* clean copper (111) surface, reaction Hf(OiPr)4 → C12H27HfO4* + H* (by C-H scission; Hf(OiPr)4 = tetraisopropoxohafnium) at a full inhibitor layer of butanethiol (bound by BuSH → C4H9S* + ½ H2; 6.1 per nm²), less one molecule per cell,, 10 Pa gas pressure, 1.48 nm² cell: transition-state theory on optB88-vdW//r²SCAN+rVV10 (remark: not checked against measurements; a surface atom is drawn up, over an unknown barrier; an unconfirmed saddle; with estimated vibrations) log10 of the reverse rate constant in s⁻¹ (250 °C) 8.9
* amorphous HfO2 with 6.7 OH per nm², reaction Hf(NMe2)4 → HfC8H24N4(H)* (in which the surface's O-H bond parts, with what it took from the surface in brackets; Hf(NMe2)4 = tetrakis(dimethylamido)hafnium) at a full inhibitor layer of benzotriazole (bound by benzotriazole + OH* → C6H4N3* + H2O; 4.2 per nm²), 1.19 nm² cell, gas at 10 Pa: transition-state theory on HSE06-D3(BJ)//r²SCAN+rVV10 (remark: not checked against measurements; a product has no bond to the surface, and might desorb; includes a rearrangement of the surface; one patch of a glass that a learned potential made; other bonds change too; the inhibitors move aside, over an unknown barrier; with estimated vibrations) log10 of the reverse rate constant in s⁻¹ (250 °C) -9.8
* bare TiN(100) slab, reaction C4H4N* + H2 → pyrrole + H* at a full inhibitor layer of pyrrole (bound by pyrrole → C4H4N* + ½ H2; 3.9 per nm²), 10 Pa gas pressure, 1.78 nm² cell: transition-state theory on r²SCAN+rVV10 (remark: this method missed its lab check on layers' densities and losses; a lower path may exist) log10 of the reverse rate constant in s⁻¹ (250 °C) 8.2, log10 of the reaction probability per collision (250 °C) -10.7
* clean ruthenium (0001) surface, reaction C2H5S* → C2H5* + S* at a full inhibitor layer of diethyl disulfide (bound by Et2S2 → 2 C2H5S*; 2.5 per nm²), 1.57 nm² supercell: transition-state theory on r²SCAN+rVV10 (remark: this method missed its lab check on layers' densities and losses; the products may lie far above their lowest places; with estimated vibrations) log10 of the reverse rate constant in s⁻¹ (250 °C) 8.3